Simulation summary

According to r2SCAN+rVV10, a Pca2_1 ZrO2 (101) slab in vacuum (3 cation layers) (polar along c, both faces bare and identified by their as-cleaved polarity) (remark: not checked against measurements; the film left that phase as it relaxed, and what it became depends on the search) has an avg. bond length (cation layer no. 1 from the +P surface) of 2.066 angstrom, an avg. bond length (cation layer no. 2 from the +P surface) of 2.100 angstrom and an avg. bond length (cation layer no. 3 from the +P surface) of 2.066 angstrom.